Simulation summary

DFT-r2SCAN run on Au3 Y1 [No. 225] finished: Drude plasma energy ħΩ_p = 6.56 eV, root mean square (RMS) electron velocity on the Fermi surface = 8.44 ×10⁵ m/s, ρλ = 10.8 ×10⁻¹⁶ Ω m²
r²SCAN+rVV10 run on Rb2CuCrS4 [Fddd] finished: Drude plasma energy ħΩ_p = 0.99 eV, root mean square (RMS) electron velocity on the Fermi surface = 1.35 ×10⁵ m/s, ρλ = 78.7 ×10⁻¹⁶ Ω m², ω_p,min = 0.31 eV, max. plasma freq. = 1.50 eV, ρ × λ (best axis) = 38.1 ×10⁻¹⁶ Ω m²
DFT-r2SCAN run on Ag1 Fe2 Pd6 [No. 12] finished: Drude plasma energy ħΩ_p = 4.83 eV, root mean square (RMS) electron velocity on the Fermi surface = 4.85 ×10⁵ m/s, ρλ = 13.1 ×10⁻¹⁶ Ω m², ω_p,min = 4.72 eV, max. plasma freq. = 5.04 eV, ρ × λ (best axis) = 12.8 ×10⁻¹⁶ Ω m²
r²SCAN+rVV10 run on Ag4Sn2Se5 [R-3m] finished: Drude plasma energy ħΩ_p = 2.45 eV, root mean square (RMS) electron velocity on the Fermi surface = 3.44 ×10⁵ m/s, ρλ = 30.3 ×10⁻¹⁶ Ω m², ω_p,min = 1.21 eV, max. plasma freq. = 2.87 eV, ρ × λ (best axis) = 22.5 ×10⁻¹⁶ Ω m²
DFT-r2SCAN run on Zr4Pt2In5 [P2/m] finished: Drude plasma energy ħΩ_p = 2.99 eV, root mean square (RMS) electron velocity on the Fermi surface = 3.87 ×10⁵ m/s, ρλ = 24.4 ×10⁻¹⁶ Ω m², ω_p,min = 2.20 eV, max. plasma freq. = 3.93 eV, ρ × λ (best axis) = 16.2 ×10⁻¹⁶ Ω m²
DFT-r2SCAN run on In1 Ti6 W1 [No. 166] finished: Drude plasma energy ħΩ_p = 1.67 eV, root mean square (RMS) electron velocity on the Fermi surface = 1.46 ×10⁵ m/s, ρλ = 27.8 ×10⁻¹⁶ Ω m², ω_p,min = 1.20 eV, max. plasma freq. = 1.86 eV, ρ × λ (best axis) = 23.1 ×10⁻¹⁶ Ω m²
r²SCAN+rVV10 run on Ho6CoBi2 [P-62m] finished: Drude plasma energy ħΩ_p = 1.85 eV, root mean square (RMS) electron velocity on the Fermi surface = 2.51 ×10⁵ m/s, ρλ = 40.7 ×10⁻¹⁶ Ω m², ω_p,min = 1.39 eV, max. plasma freq. = 2.54 eV, ρ × λ (best axis) = 23.8 ×10⁻¹⁶ Ω m²
DFT-r2SCAN run on Ca3 Ge7 Rh2 [No. 65] finished: Drude plasma energy ħΩ_p = 4.32 eV, root mean square (RMS) electron velocity on the Fermi surface = 5.99 ×10⁵ m/s, ρλ = 16.7 ×10⁻¹⁶ Ω m², ω_p,min = 2.45 eV, max. plasma freq. = 5.01 eV, ρ × λ (best axis) = 12.1 ×10⁻¹⁶ Ω m²